r2SCAN+rVV10//rev-vdW-DF2 run on surface reaction MoCl4(ads) + Al(ads) → MoCl3(ads) + AlCl(ads) on Mo(110) bearing 14.3 preadsorbed Al per nm², 1.12 nm² cell (remark: the same calculation in rev-vdW-DF2 missed its lab check on clean surfaces' barriers; it may split as it lands; the barrier may be too low, as DFT didn't follow the whole path) finished: ETS − EIS, with the reactants adsorbed separately as the initial state = 0.78 eV
PBEsol + Landauer transport run on L10 TiAl(101) / 7.2 F atoms per nm² / L10 TiAl(101) junction, listed from the bottom up, close-packed rows parallel, the two leads aligned (remark: the same calculation in r2SCAN missed its lab check on sharp joins of pure metals; an idealized interface; its magnetic state is unsure) finished: RA = 2.49 fΩ m², electron reflection coefficient R (mean) = 68.4 %, Landauer conductance per unit area = 0.2747 ×10¹⁵ S/m²